Simulation summary

formula  symmetry  system  functional  remark  result
Nb₂N  P3̄1m  point defect Ptᵢ  DFT-r2SCAN  not checked against measurements; a lower, disordered structure isn't counted  heat of solution of Pt from bulk platinum 5.50 eV
NiSi₂  Fm3̄m  point defect Cu(Ni)  PBEsol on r²SCAN geometries  not checked against measurements  dissolution energy of Cu with elemental bulk Cu and Ni as reference states 1.90 eV